DFT results

r2SCAN gives ordered Mg-for-Ga substitution (1 per 8 Ga sites) in gallium arsenide [F4̄3m] (neutral Ga₇MgAs₈ supercell, space group F4̄3m) (remark: good to about 1 Å³) a ΔV per Mg atom vs. the undoped host of 7.2 Å^3.